DFT results

| Formula | Space group | Case | measured | Functional | Remark | Result |
|---|---|---|---|---|---|---|
| TaW<sub>7</sub> | #123 | - | - | GFN1-xTB (tight binding) | - | atomic volume 17 A^3/atom |
| IrMn7 | Fm-3m | +0.5% uniaxial strain along [001] | - | r2SCAN | doubtful | atomic volume 15 A^3/atom |
| W<sub>3</sub>VCrN<sub>5</sub> | #160 | pressure: 1.5 GPa | - | PBEsol | not the ground state | relative change in volume ΔV/V<sub>0</sub> -0.424 % |
| BaLuAuS<sub>2</sub>Te | #63 | - | - | r2SCAN | - | CBM effective mass 0.65 m₀ |
| B<sub>2</sub>PAs | #160 | biaxially strained by +1.2% in the (10-10) plane | - | PBEsol | - | lattice parameter c 16.31 Å; volumetric mass density 4.125 g/cm^3; average nearest-neighbour interatomic distance 1.992 Å; minimum first-shell distance around As 2.037 Å; maximum first-shell As–neighbour separation r<sub>max</sub> 2.101 Å; strain perpendicular to the (10-10) plane -0.350 % |
| Fe5In | Cmmm | - | - | HSE06 | - | density of electronic states g(E) within roughly 0.2 eV on either side of the Fermi level 0.352 states/eV per atom; degree of spin polarisation around E<sub>F</sub> -34.80 %; maximum local spin moment 3.137 μ_B |
| Ga<sub>4</sub>C<sub>2</sub>SSe | #82 | - | - | MS2 | - | atomic volume 17 A^3/atom |
| Ba<sub>2</sub>PbMnO<sub>6</sub> | #164 | parallel magnetic moments | - | SCAN0 | - | magnetization M 0.3 Bohr magnetons per atom |
| Sn<sub>3</sub>Ge<sub>2</sub>Si<sub>7</sub> | #8 | - | - | PET-OMat-S (machine-learned potential) | without LO-TO splitting | highest phonon wavenumber at q = 0 (without LO–TO splitting) 454 cm^-1 |
| Ba<sub>5</sub>BiPO<sub>2</sub> | #8 | - | - | SevenNet-0+D3(BJ) (machine-learned potential) | - | lowest q = 0 optical phonon frequency ν<sub>opt</sub> (minus sign if imaginary) 43.81 cm^-1 |
| Cd6Se4TeS | C222 | - | - | PBEsol | - | m<sub>h</sub>* (harmonic average over directions) 0.165 m₀ |
| VZr<sub>2</sub>NbO<sub>8</sub> | #35 | - | - | PBEsol | - | magnetization M 0.2 Bohr magnetons per atom |
| CuCd<sub>2</sub>InSe<sub>4</sub> | #121 | - | - | PET-OMAD-S+D3(BJ) (machine-learned potential) | - | formation energy per atom -0.4 eV per atom |
| Na2ScSbTe4 | P2/m | - | - | PBEsol | - | formation energy per atom -0.8 eV per atom |
| Be8ZrTa3 | Fmmm | - | - | LAK | - | calculated band gap E<sub>g</sub> 0.0 eV |
| In6Al3GaP10 | Pm | - | - | r2SCAN | - | atomic volume 24 A^3/atom |
| SrVCoP<sub>2</sub> | #119 | - | - | MS-B86bl | doubtful: it includes the strain energy of another functional's geometry | formation energy per atom -0.8 eV per atom |
| BaZn<sub>2</sub>Si<sub>2</sub>O<sub>7</sub> | #63 | applied [100]–[001] shear of +4.5% | - | HSE06 | - | calculated band gap E<sub>g</sub> 5.3 eV |
| Sr<sub>3</sub>MoO<sub>6</sub> | #14 | pressure: 6 GPa | - | N12 | - | calculated band gap E<sub>g</sub> 2.4 eV |
| In<sub>3</sub>Al<sub>2</sub>N<sub>2</sub>Sb<sub>3</sub> | #160 | - | - | MACE-MPA-0 (machine-learned potential) | - | stiffness matrix element C44 17.96 GPa; ν<sub>VRH</sub> 0.371; polycrystalline longitudinal sound velocity 3.829 km s⁻¹; transverse wave speed c<sub>T</sub> in a polycrystalline solid 1.736 km s⁻¹; θ<sub>D</sub> from elastic constants 199.7 K |
| C3S8 | P-1 | - | - | HSE06+D3 | - | calculated minimum direct band gap 2.772 eV |
| Ti<sub>5</sub>Ge<sub>2</sub>Si<sub>3</sub> | #10 | - | - | r2SCAN | - | density of electronic states g(E) within roughly 0.2 eV on either side of the Fermi level 0.490 states/eV per atom |
| boron monoselenide | #166 | pressure: 3 GPa | - | LDA | - | CBM effective mass 0.32 m₀ |
| TaNbSn2Se6Te2 | P3m1 | - | - | rVV10 | - | density of electronic states g(E) within roughly 0.4 eV on either side of the Fermi level 0.423 states/eV per atom |
| K<sub>3</sub>AlP<sub>2</sub> | #15 | - | - | PBEsol | - | formation energy per atom -0.3 eV per atom |
| Sr<sub>8</sub>RuPtO<sub>12</sub> | #148 | - | - | PBEsol | - | maximum local spin moment 1.354 μ_B |
| Zr<sub>2</sub>Pt<sub>2</sub>Se<sub>5</sub>Te<sub>3</sub> | #6 | - | - | PET-OMat-S (machine-learned potential) | doubtful: it includes the strain energy of another functional's geometry | formation energy per atom -0.7 eV per atom |
| HfNbZn<sub>6</sub> | #123 | - | - | PBEsol | - | formation energy per atom -0.2 eV per atom |
| Ba<sub>4</sub>Ga | #87 | - | - | HSE06 | - | calculated band gap E<sub>g</sub> 0.0 eV |
| sudburyite (palladium monoantimonide) | #194 | - | a = 4.078, c = 5.591 Å (NiAs type), density 9.41 g/cm³ (sudburyite, calculated from X-ray cell) | r2SCAN | - | unit-cell edge length a 4.109 Å; lattice parameter c 5.646 Å; volumetric mass density 9.182 g/cm^3; average nearest-neighbour interatomic distance 2.760 Å |
| Cu<sub>2</sub>BiScSe<sub>4</sub> | #38 | - | - | PBEsol | doubtful: the gap is so narrow that the bands may be inverted | m<sub>h</sub>* (harmonic average over directions) 0.582 m₀ |
| dicesium pentasulfide | #12 | - | - | r2SCAN | - | incompressibility 20 GPa |